DFT results

According to rev-vdW-DF2, rhombohedral manganese(III) chloride (MnCl<sub>3</sub>) (space group R-3) (remark: doubtful: the cell is unstable against strain in DFT) has a single-crystal elastic constant C11 of -382.3 GPa, a single-crystal elastic constant C12 of 447.6 GPa, a single-crystal elastic constant C13 of 4.97 GPa, a single-crystal elastic constant C33 of 28.73 GPa and a single-crystal elastic constant C44 of -60.19 GPa. At the DFT-r2SCAN level, Sn6CuTe2 (space group P-62m) shows a theoretical density of 6.917 g cm⁻³, an average distance from each atom to its closest neighbor of 2.970 Å, a lattice parameter a of 8.316 Å, a cell parameter along the c axis of 4.133 Å and an average Sn-site bond length (first coordination sphere) of 3.389 Å. According to DFT-HSE06, orthorhombic AgKO<sub>2</sub> (space group Pmmm) has a computed E<sub>gap</sub> of 2.34 eV. At the DFT-r2SCAN level, HfSi3C4 (space group Amm2) shows an E<sub>f</sub> of -0.17 eV atom⁻¹.